Q: What does ωB97M-V/SMD//B3LYP-D4 with no outer waters give for the aqueous equilibrium [Sc(H2O)7]³⁺ + C4H4O6²⁻ ⇌ [Sc(C4H4O6)(H2O)4]⁺ + 3 H2O (ligand, in any protonation state: L-tartrate) (remark: this method missed its lab check; the method's mean absolute error on like measurements is 8.1 log units)?
A: The log10 of the binding constant at 25 °C is 18.8 and the standard Gibbs energy of reaction at 25 °C is -107.4 kJ/mol.

Task: estimate the r2SCAN-D4/SMD//B3LYP-D4 result for the aqueous cleavage of the Ga-O bond of Ga(OH)2(H2O)-OSn(OH)3 (a cluster model of an oxide of In, Ga, Zn or Sn, such as IGZO or ITO) by HF with H3O⁺ (3 more waters included explicitly, 1 mol dm⁻³ etchant with its components already associated, metal first takes up the new ligand) (remark: this method missed its lab check; the metal has fewer neighbors than in many solids, so may react far more easily than its film; the metal may hold too few waters; ωB97M-V's barriers on metals are below measured ones; forms with a further bridge, which can be much lower, were left out).
Answer: Gibbs energy barrier at 25 °C (largest rise from the reactants or any minimum reached first) 29.2 kJ/mol and log10 of the Eyring rate per bond in s⁻¹ (25 °C, 1 mol/L of preassociated etchant) 7.7

Task: estimate the DFT (r2SCAN) result for an unsupported (11-20) film with a thickness of 0.41 nm, made of Ru (P63/mmc) (number of atomic layers N = 3) (remark: not checked against measurements; magnetic here, unlike the bulk, perhaps spuriously).
Answer: excess energy over the bulk crystal (0 K) 1.383 eV/atom and excess energy per nominal surface area (0 K) 3.32 J/m²

Task: estimate the HSE06 ΔSCF on r2SCAN+rVV10 geometries result for an F atom (bonded to B; one of 2 alike) of intact adsorbed BF3 on pristine α-Al2O3(0001) (coverage = 0.73/nm2) (remark: its lab check passed, but had no case like this; partly dissociated, with a bond stretched by over 18%).
Answer: core-level F 1s binding energy (from the vacuum level of the adsorbate-free surface, calibrated to one measured line) 691.29 eV

Q: What does scalar-relativistic r2SCAN give for a two-atom system of uncharged Ag and Sb in free space (lowest-energy electronic solution found, vs. two non-interacting atoms) (remark: not checked against measurements)?
A: The interaction energy (0.8 Å apart) is 667.4 eV, the interaction energy (0.9 Å apart) is 420.5 eV, the interaction energy (1 Å apart) is 272.2 eV, the interaction energy (1.1 Å apart) is 177.1 eV, the interaction energy (1.2 Å apart) is 113.7 eV and the interaction energy (1.3 Å apart) is 72.83 eV.

Task: estimate the RPBE on rescaled r2SCAN geometries result for Cl trapped at a vacancy in W (Im-3m) (Cl next to 9 W, including the vacancy's formation, Cl taken from Cl2 gas) (remark: not checked against measurements).
Answer: solution energy (without zero-point energy) 4.54 eV and solution energy (with zero-point energy from r2SCAN) 4.56 eV

Task: estimate the r2SCAN-D4/SMD//B3LYP-D4 with no outer waters result for the aqueous conversion of [BiF(OH)(H2O)3]⁺ (distorted square pyramidal, singlet) to [BiF(OH)(H2O)2]⁺ (seesaw, singlet) (balanced with H2O(l)) (remark: not checked against measurements).
Answer: standard Gibbs energy change at 25 °C 4.2 kJ/mol

Task: estimate the a collision-limit estimate on ωB97M-V//PBE0-D3(BJ) result for the gas-phase reaction Ti(NMe2)(OMe)3 → Ti(NMe2)(OMe)2 + OMe (remark: not checked against measurements; unsure, as CCSD(T) disagrees).
Answer: log10 of an upper bound on the high-pressure rate constant in s⁻¹ (200 °C) -23.0, log10 of an upper bound on the high-pressure rate constant in s⁻¹ (300 °C) -15.7 and log10 of an upper bound on the high-pressure rate constant in s⁻¹ (400 °C) -10.5

Q: What does ωB97X-D3(BJ) give for gaseous WO(SiH2ClO)Cl3?
A: The dipole moment is 3.17 D.

Task: estimate the r2SCAN on HSE06 geometries result for the N_O–H_i pair in baddeleyite (ZrO2) (charge +1, spin 1/2, on the O site with 3 Zr at a mean 2.09 Å, about C1 symmetry, nucleus: O with 3 Zr at 2.07 to 2.15 Å, 2.67 Å from the atom with the most spin) (remark: this charge is never the stable one).
Answer: quadrupole coupling eQVzz/h of ¹⁷O 0.69 MHz and net spin on the atom (in its Voronoi cell) 0.019 electrons

Task: estimate the optB88-vdW//rev-vdW-DF2 result for Cl atom transfer from adsorbed WOCl to the Si-terminated (112) surface of tetragonal WSi2, leaving WO* (remark: the same calculation in rev-vdW-DF2 missed its lab check).
Answer: activation barrier from the adsorbed reactant 0.56 eV

Q: What does rev-vdW-DF2 give for HCl on Si-terminated tetragonal MoSi2(112) with 9.7 preadsorbed N atoms per nm² (1.24 nm² surface supercell) (remark: this method missed its lab check on clean surfaces; the surface itself rearranges; an adsorbed state may be short-lived; only a state on top of the layer, and a chemisorbed one may have been missed; the layer has a lower arrangement that the search missed; may include a further rebuilding of the surface)?
A: The adsorption energy (negative if bound) is -0.38 eV.